{"formula": "pristine MgO(100)", "case": "etch step PF3(g) → F (on 2 Mg) + PF2 (on 2 Mg and 1 O), with the surface's Mg-O parted (PF3 breaking its P-F bond), simulation box with 1.41 nm² in-plane area", "xc": "r2SCAN+rVV10", "remark": "the product is barely a minimum; charges from the smooth valence density", "sum of the Bader charges of the atoms from the gas phase (products adsorbed) [e]": -0.23}
{"formula": "pristine InAs(110)", "case": "etch step *AsH + HF(g) → F (on 1 In) + *AsH-H (HF splitting its H-F bond; once the site has reacted with 1 HF), simulation box with 1.57 nm² in-plane area", "xc": "r2SCAN+rVV10", "remark": "the product is barely a minimum; charges from the smooth valence density", "sum of the Bader charges of the atoms from the gas phase (products adsorbed) [e]": -0.79}
{"formula": "bare α-Al2O3(0001)", "case": "reaction WCl5 → WCl4* + Cl* (dissociative adsorption), simulation box cross-sectional area: 1.37 nm2", "xc": "r2SCAN+rVV10", "remark": "charges from the smooth valence density", "total Bader charge of the atoms that came from the gas, at the transition state [e]": -0.55, "summed Bader charge of the atoms from the gas phase in the adsorbed-product state [e]": -0.60}
{"formula": "bare β-Ga₂O₃(010) slab", "case": "etch step HBr(g) → Br (on 2 Ga) + H (on 1 O) (HBr splitting its H-Br bond, starting over Ga and O), simulation box with 1.37 nm² in-plane area", "xc": "r2SCAN+rVV10", "remark": "the surface is metastable, as it has a lower form; charges from the smooth valence density", "sum of the Bader charges of the atoms from the gas phase (products adsorbed) [e]": 0.17}
{"formula": "bare GaN(10-10)", "case": "reaction TiCl4 → TiCl3* + Cl* (dissociative adsorption), 0.99 nm² cell", "xc": "r2SCAN+rVV10", "remark": "other bonds change too; the saddle covers only a later part of the step; charges from the smooth valence density", "total Bader charge of the atoms that came from the gas, at the transition state [e]": -0.24}
{"formula": "pristine GaAs(110)", "case": "etch step *GaF + F2(g) → *GaF-F + F (on 1 As), where F is shared with Ga (F2 splitting its F-F bond; once the site has reacted with 1 F2), simulation box with 1.35 nm² in-plane area", "xc": "r2SCAN+rVV10", "remark": "the molecule first splits at other atoms; the saddle covers only a later part of the step; charges from the smooth valence density", "total Bader charge of the gas-derived atoms at the transition state [e]": -1.40}
{"formula": "clean AlN(101̄0) surface", "case": "reaction NH2N(CH3)2(g) → NH2* + N(CH3)2* (dissociative adsorption; NH2 goes to the N atom and N(CH3)2 to the Al atom) at two top atoms that face each other across a trough (bare Al and bare N), simulation box cross-sectional area: 1.23 nm2", "xc": "r2SCAN+rVV10", "remark": "charges from the smooth valence density", "total Bader charge of the atoms that came from the gas, at the transition state [e]": -0.50, "summed Bader charge of the atoms from the gas phase in the adsorbed-product state [e]": -0.88}